Computed values

MoAu4Te2S2 [P-3], no spin by r²SCAN+rVV10 => calculated min. direct gap 0.58 eV
NiCoMoS4 [Pmmn] by r²SCAN+rVV10 => total magnetic moment per atom 0.0 μB per atom
ScNbO3 [Pmmn] by r2SCAN => total magnetic moment per atom 0.0 μB per atom
AlIrHf [Pnma] by derived from VASP (r²SCAN) and from the RPA on formation and cohesion (on r²SCAN's orbitals) => absolute difference between the RPA and DFT formation energies 0.10 eV per atom
Sr3MnO4 [Pca21] by r2SCAN => volume per atom 16 A^3/atom
BiVO4 [C2221] by r2SCAN => B_0 38 GPa [lab value: BiVO4 (C2/c): bulk modulus 150 GPa]
GaCuFe(10-12) surface [P6_3/mmc] by r2SCAN => surface energy σ 1.5 J/m2
TlMnAs [P4/nmm] by r2SCAN => modulus of rigidity (G) 9 GPa, Young's modulus (Y) 24 GPa
WBaC2 [P1] by r²SCAN+rVV10 => formation enthalpy -0.1 eV per atom
MnBiF6 [P2_1/m] by r²SCAN+U+rVV10 => calculated electronic band gap 0.8 eV
PdAs2S4 [R-3m] by r²SCAN+rVV10 => formation enthalpy -0.2 eV per atom
CdBaAs2 [Imm2] by HSEsol => total magnetic moment per atom 0.0 μB per atom